DFT results

Calculations on dissolved Ti in Ni2Al3 in P-3m1 (rich limits set by the pure elements or spontaneous vacancies, ignoring other compounds) with PBEsol on r²SCAN geometries (remark: the same calculation in r2SCAN missed its lab check; this route is in doubt) yield a Q (V_Ni mechanism, equilibrium, Ni-rich, from the most stable site) of 6.39 eV, a Q (V_Al mechanism, equilibrium, Ni-rich, from the most stable site) of 2.65 eV, a Q (V_Ni mechanism, equilibrium, Al-rich, from the most stable site) of 2.25 eV and a Q (V_Al mechanism, equilibrium, Al-rich, from the most stable site) of 3.69 eV.

With DFT (r2SCAN), we obtain for dissolved Ir in Ni2Si in Pnma (rich limits set by the pure elements or spontaneous vacancies, ignoring other compounds) (remark: this method missed its lab check) a Q (V_Ni mechanism, equilibrium, Ni-rich, from the most stable site) of 2.42 eV and a Q (V_Ni mechanism, equilibrium, Si-rich, from the most stable site) of 1.63 eV.